Computed values

Within the RPA on the spins' coupling (on r2SCAN+U's orbitals), Ni5O8 (R-3m) is found to have a coupling across one anion by the RPA of -25.5 meV.